DFT results

At the HSE06 level, Mo1 N1 Ti1 [P31m, No. 157] (remark: doubtful: it includes the strain energy of another functional's geometry) shows a ΔH_f of -0.97 eV per atom.
According to HISS+SOC, Hf1 Pt3 S8 [P-3m1, No. 164] (biaxial ε_∥ = -3%, (0001) plane) has a calculated bandgap of 1.43 eV.
According to MVS, Li1 Sc1 Se1 Te1 [P3m1, No. 156] has a calculated lowest direct bandgap of 1.931 eV.
According to MACE-MPA-0 (machine-learned potential), Ag1 Cl6 Cs2 Ir1 [Fm-3m, No. 225] (remark: without LO-TO splitting) has a maximum zone-center phonon frequency (no LO-TO splitting) of 288 cm⁻¹.
According to MS1, Cu1 Ga2 Ta1 [P4/mmm, No. 123] has a volume of 14.4 A^3/atom.
At the PBEsol level, Cu1 Sn2 [C2/m, No. 12] (cell parameters taken from AgSn2) shows a bulk resistivity at room temperature of 24.8 μΩ-cm.
According to r2SCAN, Cd1 Te1 [P3m1, No. 156] has a lowest Γ-point phonon frequency excluding acoustic modes (imaginary reported as negative) of 12.21 cm⁻¹.
At the PBEsol level, SrGeSn2O6 [Imm2] shows a hole conductivity effective mass (directional harmonic mean) of 1.757 mₑ, a shear modulus (VRH average) of 64.41 GPa, a Young's modulus E in the Hill approximation of 164.8 GPa, a polycrystalline Poisson's ratio ν (Hill average) of 0.279 and a v_L (polycrystal) of 5.774 km/s.
According to mBEEF, Co3 Mn4 Ni1 [Im-3m, No. 229] has a volume of 11.7 A^3/atom.
According to PET-OMAD-S (machine-learned potential), As2 Ba1 Mg1 [P-6m2, No. 187] has a volume of 27.3 A^3/atom.
At the GAM level, Y3Ru2In [P4/mmm] shows a density of electronic states g(E) within roughly 0.2 eV on either side of the Fermi level of 0.547 states/eV per atom.
According to r2SCAN, Fr1 Nb1 S4 Tl2 [I-42m, No. 121] has a static ε_r of 16.0.